Crystal	Case	Theory	Remark	Infrared intensity (per cell, summed over both in-plane directions) [km/mol]
OH-terminated α-cristobalite SiO2(101) with 4.9 single Si-OH groups per nm²	band of the Si-O stretch of OH bonded to Si (mixed with the motion of the slab's own bonds; bend of OH bonded to Si; 2 modes per cell) at the reacting site before the step O-SiMe3* + GaMe3 → O-GaMe2* + SiMe4 (earlier: SiMe3(NMe2) binds at O-H and loses NMe2 as HNMe2), 1.6 nm² cell	PBEsol	not checked against measurements; rough, from few k-points	170